Crystal & System & Theory & Remark & ¹⁷O quadrupole coupling constant (C_Q) [MHz] & EFG tensor asymmetry \\
\hline
amorphous InGaZnO4 (cooled at 3 K/ps) & O atom (bonded to 1 Ga and 2 Zn; 3.44 Å from the defect) at an O vacancy holding two H (charge +2; as one H on metal and a hydroxyl; the missing O was bonded to 2 In and 1 Ga; nearest metals Ga at 1.9 Å, In at 2.0 Å, In at 2.3 Å, Ga at 3.3 Å and Zn at 3.6 Å) & DFT (r2SCAN) & such values missed their lab check; a learned potential made the glass & -3.69 & 0.80 \\